DFT results

At the DFT (r2SCAN) level, MoNi7O16 in P-1 shows a density of 4.97 g/cm³, an energy above competing phases of 138 meV/atom, a cohesive energy of 4.48 eV/atom and a states at Fermi level of 0.09 per eV per atom.
According to DFT (r2SCAN), CuNbO32Sr23Zr3 in Amm2 (spin-restricted) has a density of 4.73 g/cm³ and a cohesive energy of 5.71 eV/atom.
According to DFT (r2SCAN), PdSn2Y in Cmcm has a density of 7.91 g/cm³, an energy above competing phases of 38 meV/atom, a cohesive energy of 4.38 eV/atom and a states at Fermi level of 0.32 per eV per atom.
At the r²SCAN+rVV10 level, BiBr6Dy in R3 shows a density of 5.11 g/cm³ and an energy above competing phases of 0 meV/atom.
At the r²SCAN+rVV10 level, O2PbSr in Pmmn shows a density of 6.53 g/cm³, an energy above competing phases of 120 meV/atom and a cohesive energy of 4.72 eV/atom.
At the DFT (r2SCAN) level, HfN3Sc2 in I4/mmm shows a density of 7.54 g/cm³, an energy above competing phases of 7 meV/atom, a cohesive energy of 6.95 eV/atom and a states at Fermi level of 0.17 per eV per atom.
According to r²SCAN+rVV10, Cu3Au-type Pt3Sc has a density of 16.82 g/cm³, an energy above competing phases of -137 meV/atom, a cohesive energy of 6.76 eV/atom and a states at Fermi level of 0.72 per eV per atom.
According to DFT (r2SCAN), BiCa2O6Sc in P2_1/c has a density of 5.56 g/cm³, an energy above competing phases of -24 meV/atom and a cohesive energy of 5.42 eV/atom.
At the DFT (r2SCAN) level, ReB2-type manganese diboride in P6_3/mmc shows a density of 5.53 g/cm³, an energy above competing phases of 107 meV/atom, a cohesive energy of 5.44 eV/atom and a states at Fermi level of 0.23 per eV per atom. When MnB2 (hexagonal, P6/mmm) is measured, the density is 5.3 g/cm³ (298 K).
At the DFT (r2SCAN) level, FeSi7Zr16 in I422 shows a density of 6.10 g/cm³, an energy above competing phases of 34 meV/atom, a cohesive energy of 6.05 eV/atom and a states at Fermi level of 0.66 per eV per atom.
According to DFT (r2SCAN), NiSi2Ti2 in C2/m has a density of 5.06 g/cm³, an energy above competing phases of 32 meV/atom, a cohesive energy of 5.48 eV/atom and a states at Fermi level of 0.67 per eV per atom.
At the DFT (r2SCAN) level, CeIrZn2 in Cmcm shows a density of 10.36 g/cm³, an energy above competing phases of 0 meV/atom, a cohesive energy of 4.09 eV/atom and a states at Fermi level of 0.57 per eV per atom.